| compound | space group | case | method | remark | result |
|---|---|---|---|---|---|
| CuPt$_4$ | I4/m | +1.6% biaxial strain in the (001) plane | r²SCAN | - | density of states within about 0.2 eV of the Fermi energy 1.111 states/eV per atom; E$_{strain}$ 3.311 meV atom⁻¹; direction-averaged in-plane stress σ$_{ip}$ (positive for tension) 2.272 GPa |
| Na$_2$BiSbSe$_4$ | P2/m | - | r²SCAN | without LO-TO splitting | ω$_{max}$(Γ) 182 cm^-1 |